Computed values

Li on Al's site in Ga3AlP4 (space group P-43m) (an ordered alloy) was studied in DD-RSH-CAM, where its nearest-neighbour Li–Ga distance, charge state +4 equals 2.47 Å, its off-center distance of the Li dopant, charge state +4 equals 2.42 Å, its nearest-neighbour Li–P distance, charge state 0 equals 2.33 Å, its off-center distance of the Li dopant, charge state 0 equals 0.06 Å, its nearest-neighbour Li–P distance, charge state -1 equals 2.34 Å and its off-center distance of the Li dopant, charge state -1 equals 0.02 Å.